formula	symmetry	case	theory	remark	result
monoclinic As2SeS2	P21/c	(110) surface plane	r2SCAN+rVV10	-	E_surf 0.3 J m⁻²
Zr3MoN4	Pm-3m	-	r²SCAN	-	maximum local magnetic moment 1.10 μ_B; saturation magnetization 0.21 T; abs((N_↑ − N_↓)/(N_↑ + N_↓)) at EF 13 %; E(lowest non-FM order) − E(FM) 35 meV per magnetic atom
monoclinic LiGdHg7Zn7Se8S8	Cm	(001) surface plane	r2SCAN+rVV10	may be polar	E_surf 0.5 J m⁻²
tetragonal SrZn12	I4/mmm	(100) surface plane	r²SCAN	-	E_surf 0.9 J m⁻²
monoclinic Hg6Si2O7	C2/m	-	r²SCAN	-	formation energy per atom -1.3 eV per atom
hexagonal Pt2BiSb	P-6m2	-	rev-vdW-DF2	-	net magnetic moment μ 0.0 μB/atom
orthorhombic U3As5S	Pmmn	-	r²SCAN	-	volume 22 A^3/atom
triclinic B4As4S7	P-1	-	r2SCAN+D4	-	density 3.11 g/cm³; ΔE vs. competing phases 44 meV/atom